Computed values

| Formula | Case | Method | Remark | Shortest distance from the molecule's Ru to an inhibitor's H [Å] | Height of the precursor's Ru above the undisturbed layer's top heavy atom [Å] | Net Bader charge of the adsorbed molecule [e] |
|---|---|---|---|---|---|---|
| amorphous Si3N4 film surface with NH2 and NH site densities of 4.3 and 4.3 nm⁻², respectively | bis(ethylcyclopentadienyl)ruthenium adsorbed on a full inhibitor layer of butyltrihydroxysilane (bound by Si(nBu)(OH)3 + NH2* → SiC4H11O3* + NH3; 3.4 per nm²), slab cell with a surface area of 1.16 nm² | r2SCAN+rVV10 | one patch of a glass that a learned potential made; the slab has a lower form | 2.86 | -0.1 | 0.05 |